Simulation summary

PBEsol run on Sn₂InTi₆ (P6̄2m, No. 189) finished: B_0 = 117 GPa
PBEsol run on AuLi₂NaI₄ (I4̄2m, No. 121) finished: B_0 = 18 GPa